single gas-phase pair of neutral S and Au atoms, ΔE = E$_{pair}$ − ΣE_atom, lowest electronic state identified / scalar-relativistic r2SCAN (remark: not checked against measurements) / interaction energy (0.7 Å apart): 589.9 eV / interaction energy (0.8 Å apart): 356.9 eV / interaction energy (0.9 Å apart): 217.0 eV / interaction energy (1 Å apart): 133.0 eV / interaction energy (1.1 Å apart): 82.16 eV / interaction energy (1.2 Å apart): 50.87 eV
gas-phase DEA reaction GaHF + e⁻ → GaH⁻ + F / CCSD(T)//ωB97X-D3(BJ) (remark: not checked against measurements) / thermochemical threshold energy at 0 K: 3.89 eV
m-hafnium dioxide, iron at the hafnium position, charge -1, spin 5/2, about C1 symmetry, nucleus: O with 2 Hf at 2.02 to 2.03 Å and 1 Fe at 2.06 Å, 2.06 Å from the atom with the most spin / HSE06 / principal ¹⁷O hyperfine value (smallest in size): -6.88 MHz / principal ¹⁷O hyperfine value (middle in size): -8.24 MHz / principal ¹⁷O hyperfine value (largest in size): -18.5 MHz / core-polarization part of the isotropic ¹⁷O hyperfine coupling: 3.29 MHz
β-Si$_{3}$N$_{4}$(0001) with mixed OH/NH termination (6.0 and 6.0 groups per nm², respectively), reaction O-H* + Ru(cymene)(chd) → O-Ru(chd)(cymene·H)* (Ru(cymene)(chd) = (1,3-cyclohexadiene)(p-cymene)ruthenium), A = 1.50 nm² per cell / r2SCAN+rVV10 (remark: not checked against measurements; the slab has a lower form) / reaction energy (from the separated reactants to the adsorbed products, with the surface annealed): -0.09 eV
gaseous Ta(SiCl3)Cl4, name: tetrachloro(trichlorosilyl)tantalum / binary-encounter-Bethe (BEB) theory on Hartree-Fock orbitals with an ωB97M-V threshold (remark: not checked against measurements; Hartree-Fock's electronic state may differ from DFT's) / total electron-impact ionization cross section at 10 eV: 0.0543 Å² / total electron-impact ionization cross section at 12 eV: 0.387 Å² / total electron-impact ionization cross section at 15 eV: 2.28 Å² / total electron-impact ionization cross section at 20 eV: 8.78 Å² / total electron-impact ionization cross section at 30 eV: 17.7 Å² / total electron-impact ionization cross section at 50 eV: 24.9 Å²
clean Si(100)-p(2×2) asymmetric-dimer surface after addition of 10.2 Cl/nm², one impact of a neutral 25 eV Ar atom, incident along the normal, on a line that passes 1.55 Å from Cl 0.7 Å below the top and 1.81 Å from Cl 1.9 Å below the top, slab at 0 K, depths below the host's highest atom, negative above it / r2SCAN molecular dynamics (remark: one trajectory, not a mean) / gain in potential energy (at 1.2 fs): -0.02 eV / gain in potential energy (at 7.1 fs): 0.05 eV / gain in potential energy (at 13 fs): 0.64 eV / gain in potential energy (at 19.1 fs): 2.97 eV / gain in potential energy (at 25.7 fs): 5.59 eV / gain in potential energy (at 32.9 fs): 5.22 eV
surface reaction Mo(NH2)(CO)5(ads) → Mo(CO)5(ads) + NH2(ads) on Mo/N-terminated β-Mo2N(001) / optB88-vdW//rev-vdW-DF2 (remark: the same calculation in rev-vdW-DF2 missed its lab check) / activation barrier from the adsorbed reactant: 1.03 eV
intermediate of the gas-phase ligand exchange BCl3 + Al(N(CH3)2)3 → BCl2N(CH3)2 + Al(N(CH3)2)2Cl, singlet spin state, old bonds retained alongside the new / ωB97X-D3(BJ) / entropy at 298 K and 1 bar relative to the separated reactants: -184.7 J/(mol K) / total Hirshfeld charge on the first reactant's atoms: -0.14 e
a-SiO$_{2}$ with an OH site density of 4.1 sites/nm², reaction O-H* + CoCp2 → O-Co(C5H5)* + CpH (CoCp2 = bis(cyclopentadienyl)cobalt), A = 1.45 nm² per cell / HSE06-D3(BJ)//r2SCAN+rVV10 (remark: r2SCAN+rVV10 missed its lab check on barriers; a spin crossing wasn't calculated; one patch of a glass that a learned potential made; other bonds change too; the slab has a lower form) / activation barrier (from the adsorbed state): 1.12 eV / transition-state energy (relative to the separated reactants): 0.14 eV
Al/Ni-terminated NiAl(110) with adsorbed cyclo-CH$_{2}$CH$_{2}$CH$_{2}$CHCH / rev-vdW-DF2 / longest C-C bond length within the adsorbate: 1.55 Å
amorphous WO$_{3}$ with 4.1 OH/nm² (model of the native oxide on W), reaction O-H* + Ru(EtCp)2 → O-Ru(EtCp)* + EtCpH (Ru(EtCp)2 = bis(ethylcyclopentadienyl)ruthenium) at a full inhibitor layer of trimethoxy(propyl)silane (bound by Si(nPr)(OMe)3 + H* → SiC5H13O2* + CH4O; 2.0 per nm²), supercell area 1.46 nm², p$_{gas}$ = 10 Pa / transition-state theory on HSE06-D3(BJ)//r2SCAN+rVV10 (remark: not checked against measurements; a surface atom is drawn up, over an unknown barrier; no saddle was found; one patch of a glass that a learned potential made; the products lie above the transition state; with estimated vibrations) / log10 of the reaction probability per collision (250 °C): -28.7
Al at the Σ = 9 (221)[1-10] symmetric tilt grain boundary in bcc Mo, substitutional at Mo site, 1.12 solute atoms/nm² / r²SCAN / shortest Al-Mo distance: 2.45 Å / Bader charge of the Al solute: 1.24 e / expansion normal to the boundary, relative to the clean one: -0.02 Å